DFT results

compound; case; method; remark; result
chlorine-covered Si(001) with a (2×1) reconstruction; "reaction BH3(g) + Cl* → BH2* + HCl(g) (exchange with a surface group; the two bonds swap partners) at a surface Ge atom next to Si, calculated in a cell of 2.36 square nanometers"; transition-state theory on RPBE//r²SCAN+rVV10; not checked against measurements; "log10 of the rate of crossing the barrier in s⁻¹ (from the gas at 1 Torr, per free site, 400 °C) -13.3; log10 of the rate of crossing the barrier in s⁻¹ (from the gas at 1 Torr, per free site, 600 °C) -9.6; log10 of the rate of crossing the barrier in s⁻¹ (from the gas at 1 Torr, per free site, 800 °C) -7.2; log10 of the rate of crossing the barrier in s⁻¹ (from the gas at 1 Torr, per free site, 1000 °C) -5.5"
fluorine-covered silicon (111) surface; "reaction H2(g) + F* → H* + HF(g) (exchange with a surface group; the two bonds swap partners) at a surface Si atom, cell cross-section 1.15 nm² parallel to the surface"; transition-state theory on HSE06-D3(BJ)//r²SCAN+rVV10 with a CCSD(T) cluster correction; not checked against measurements; "log10 of the rate of crossing the barrier in s⁻¹ (from the gas at 1 Torr, per free site, 400 °C) -13.9; log10 of the rate of crossing the barrier in s⁻¹ (from the gas at 1 Torr, per free site, 600 °C) -9.8; log10 of the rate of crossing the barrier in s⁻¹ (from the gas at 1 Torr, per free site, 800 °C) -7.1; log10 of the rate of crossing the barrier in s⁻¹ (from the gas at 1 Torr, per free site, 1000 °C) -5.3"
otherwise H-covered Si(001)-2×1, with one As atom just under the site; reaction Ge2H6(g) → GeH3* + GeH3* (dissociative adsorption) at the two atoms of one dimer (bare Si and bare Si), 2.36 nm² cell; transition-state theory on HSE06-D3(BJ)//r²SCAN+rVV10; r2SCAN+rVV10 missed its lab check on barriers; "log10 of the rate of crossing the barrier in s⁻¹ (from the gas at 1 Torr, per free site, 400 °C) 0.3; log10 of the rate of crossing the barrier in s⁻¹ (from the gas at 1 Torr, per free site, 600 °C) 0.8; log10 of the rate of crossing the barrier in s⁻¹ (from the gas at 1 Torr, per free site, 800 °C) 1.1; log10 of the rate of crossing the barrier in s⁻¹ (from the gas at 1 Torr, per free site, 1000 °C) 1.4; log10 of the rate constant of crossing the barrier in s⁻¹ (from the adsorbed state, 400 °C) 6.7; log10 of the rate constant of crossing the barrier in s⁻¹ (from the adsorbed state, 600 °C) 8.1"
hydroxylated (101) face of α-cristobalite (SiO2) bearing 4.9 Q³ silanols per nm²; "etch step (*O)3Ge(OH) + HCl(g) → (*O)3GeCl + H2O(g) (HCl replacing OH; Ge in place of the reacting Si atom), computational cell spanning 1.63 nm² in the surface plane"; transition-state theory on rev-vdW-DF2//r²SCAN+rVV10; r2SCAN+rVV10 missed its lab check on barriers; "log10 of the rate of crossing the barrier in s⁻¹ (from the gas at 1 Torr, per free site, 25 °C) -1.5; log10 of the rate of crossing the barrier in s⁻¹ (from the gas at 1 Torr, per free site, 250 °C) 0.0; log10 of the rate of crossing the barrier in s⁻¹ (from the gas at 1 Torr, per free site, 600 °C) 0.9; log10 of the rate constant of crossing the barrier in s⁻¹ (from the adsorbed state, 25 °C) 3.1; log10 of the rate constant of crossing the barrier in s⁻¹ (from the adsorbed state, 250 °C) 6.9; log10 of the rate constant of crossing the barrier in s⁻¹ (from the adsorbed state, 600 °C) 8.9"
otherwise H-saturated 4H-SiC(0001); reaction SiH3Cl(g) → SiH3* + Cl* (dissociative adsorption) at two neighbouring top atoms (bare Si and bare Si), cell cross-section 0.98 nm² parallel to the surface; transition-state theory on r²SCAN+rVV10; "this method missed its lab check on barriers; a spin crossing wasn't calculated; its electronic state is in doubt"; "log10 of the rate of crossing the barrier in s⁻¹ (from the gas at 1 Torr, per free site, 1100 °C) 2.9; log10 of the rate of crossing the barrier in s⁻¹ (from the gas at 1 Torr, per free site, 1350 °C) 3.0; log10 of the rate of crossing the barrier in s⁻¹ (from the gas at 1 Torr, per free site, 1600 °C) 3.1"
pristine monoclinic HfO2(-111); etch step CF4(g) → CF3 (on 1 O) + F (on 1 Hf) (CF4 breaking its C-F bond), simulation cell with a 1.31 nm² cross-section parallel to the surface; transition-state theory on ωB97M-V//r²SCAN+rVV10; not checked against measurements; "log10 of the rate of crossing the barrier in s⁻¹ (from the gas at 1 Torr, per free site, 25 °C) -29.6; log10 of the rate of crossing the barrier in s⁻¹ (from the gas at 1 Torr, per free site, 250 °C) -16.0; log10 of the rate of crossing the barrier in s⁻¹ (from the gas at 1 Torr, per free site, 600 °C) -8.5; log10 of the rate constant of crossing the barrier in s⁻¹ (from the adsorbed state, 25 °C) -25.5; log10 of the rate constant of crossing the barrier in s⁻¹ (from the adsorbed state, 250 °C) -9.2; log10 of the rate constant of crossing the barrier in s⁻¹ (from the adsorbed state, 600 °C) -0.6"
2×1-reconstructed Ge(001), otherwise H-terminated; "reaction Ge2H6(g) → GeH3* + GeH3* (dissociative adsorption; GeH3 goes to the Sn atom and GeH3 to the Ge atom) at the two atoms of one dimer (bare Ge and bare Sn), cell cross-section 2.56 nm² parallel to the surface"; transition-state theory on HSE06-D3(BJ)//r²SCAN+rVV10 with a ωB97M-V cluster correction; "r2SCAN+rVV10 missed its lab check on barriers; a lower path may exist"; "log10 of the rate of crossing the barrier in s⁻¹ (from the gas at 1 Torr, per free site, 300 °C) -4.8; log10 of the rate of crossing the barrier in s⁻¹ (from the gas at 1 Torr, per free site, 400 °C) -3.8; log10 of the rate of crossing the barrier in s⁻¹ (from the gas at 1 Torr, per free site, 500 °C) -3.0; log10 of the rate constant of crossing the barrier in s⁻¹ (from the adsorbed state, 300 °C) 0.9; log10 of the rate constant of crossing the barrier in s⁻¹ (from the adsorbed state, 400 °C) 2.7; log10 of the rate constant of crossing the barrier in s⁻¹ (from the adsorbed state, 500 °C) 4.0"
hydrogen-covered germanium (110) surface; "reaction SiH2Cl2(g) + H* → SiH2Cl* + HCl(g) (exchange with a surface group; the two bonds swap partners) at a surface Ge atom, cell cross-section 1.36 nm² parallel to the surface"; transition-state theory on ωB97M-V//r²SCAN+rVV10 with a CCSD(T) cluster correction; not checked against measurements; "log10 of the rate of crossing the barrier in s⁻¹ (from the gas at 1 Torr, per free site, 300 °C) -17.3; log10 of the rate of crossing the barrier in s⁻¹ (from the gas at 1 Torr, per free site, 400 °C) -14.4; log10 of the rate of crossing the barrier in s⁻¹ (from the gas at 1 Torr, per free site, 500 °C) -12.2; log10 of the rate constant of crossing the barrier in s⁻¹ (from the adsorbed state, 300 °C) -8.8; log10 of the rate constant of crossing the barrier in s⁻¹ (from the adsorbed state, 400 °C) -5.7; log10 of the rate constant of crossing the barrier in s⁻¹ (from the adsorbed state, 500 °C) -3.3"
bare monoclinic WO3(001); etch step CH3Cl(g) → CH3 (on 1 O) + Cl (on 1 W) (CH3Cl breaking its C-Cl bond), 1.08 nm² cell; transition-state theory on r²SCAN+rVV10; not checked against measurements; "log10 of the rate of crossing the barrier in s⁻¹ (from the gas at 1 Torr, per free site, 250 °C) -9.0; log10 of the rate of crossing the barrier in s⁻¹ (from the gas at 1 Torr, per free site, 600 °C) -4.7; log10 of the rate constant of crossing the barrier in s⁻¹ (from the adsorbed state, 25 °C) -16.7; log10 of the rate constant of crossing the barrier in s⁻¹ (from the adsorbed state, 250 °C) -4.4; log10 of the rate constant of crossing the barrier in s⁻¹ (from the adsorbed state, 600 °C) 2.2"
clean Si(001)-2×1, with one Ga atom just under the site; reaction Si2H6(g) → Si2H5* + H* (dissociative adsorption) at the two atoms of one dimer (bare Si and bare Si), 2.36 nm² cell; transition-state theory on r²SCAN+rVV10; this method missed its lab check on barriers; "log10 of the rate of crossing the barrier in s⁻¹ (from the gas at 1 Torr, per free site, 400 °C) 4.3; log10 of the rate of crossing the barrier in s⁻¹ (from the gas at 1 Torr, per free site, 600 °C) 3.6; log10 of the rate of crossing the barrier in s⁻¹ (from the gas at 1 Torr, per free site, 800 °C) 3.2; log10 of the rate of crossing the barrier in s⁻¹ (from the gas at 1 Torr, per free site, 1000 °C) 2.9; log10 of the rate constant of crossing the barrier in s⁻¹ (from the adsorbed state, 400 °C) 11.4; log10 of the rate constant of crossing the barrier in s⁻¹ (from the adsorbed state, 600 °C) 11.5"
clean (010)-oriented α-MoO3 slab; ligand transfer O* + SO2Cl2 → O-SO2Cl* + Cl*, which hands Cl to a top Mo atom (originally bonded to 6 O), simulation cell with a 1.29 nm² cross-section parallel to the surface; transition-state theory on RPBE//r²SCAN+rVV10; "not checked against measurements; a lower path may exist; the slab may be too thin"; "log10 of the rate of crossing the barrier in s⁻¹ (from the gas at 1 Torr, per free site, 150 °C) -38.4; log10 of the rate of crossing the barrier in s⁻¹ (from the gas at 1 Torr, per free site, 250 °C) -30.9; log10 of the rate of crossing the barrier in s⁻¹ (from the gas at 1 Torr, per free site, 350 °C) -25.8"
W(110), with half a layer of O in threefold hollows (2×1); etch step HF(g) → F (on 1 W) + H (on 1 O) (HF splitting its H-F bond, starting over W and O), simulation cell with a 1.13 nm² cross-section parallel to the surface; transition-state theory on RPBE//r²SCAN+rVV10; not checked against measurements; log10 of the rate of crossing the barrier in s⁻¹ (from the gas at 1 Torr, per free site, 600 °C) 2.1